Calculated properties

Calculations on Ru2Ni (space group P-3m1) (+1.6% biaxial strain parallel to (0001)) with MS2 yield a DOS within ~0.2 eV of EF of 1.404 states/eV per atom, a Fermi-surface average of vF of 3.603 10⁵ m/s and a half-trace of the in-plane stress tensor (compression negative) of 9.756 GPa. With r2SCAN meta-GGA, we obtain for Hf2NbAlC4 (space group Pmmm) (using the Hf2ZrAlC4 cell parameters) a DOS within ~0.2 eV of EF of 0.130 states/eV per atom. With DFT-LDA, we obtain for LaTiAu2Zn (space group I-4m2) a DOS within ~0.2 eV of EF of 0.968 states/eV per atom. Calculations on TiPt4Al3 (space group P4/mmm) (using the TiRh4Al3 cell parameters) with GGA-PBEsol yield a DOS within ~0.2 eV of EF of 0.539 states/eV per atom.